Calculated properties

Formula  Symmetry  System  Theory  Result
magnesium boron nitride (Mg3BN3)  P4/mmm, tetragonal  -  PBEsol+SOC  calculated bandgap 0.2 eV
Cs1 F6 Rb1 Te1  P3, trigonal  +1% biaxial strain in (0001), no Poisson relaxation  DFT (r2SCAN)  mean nearest-neighbor separation 2.250 Å; shortest Te–X distance (X in the first shell) 1.972 Å; maximum first-shell bond length around tellurium 2.166 Å
Cu1 Ge1 Sb1 Te1  R3m, rhombohedral  -  DFT (LDA)  electronic DOS in a window of about ±0.2 eV centered on the Fermi energy 0.212 states/eV per atom; Fermi-surface average of vF 5.047 10⁵ m/s
Lu2 N1 S1  R3m, rhombohedral  -  AM05  average volume per atom 16 A^3/atom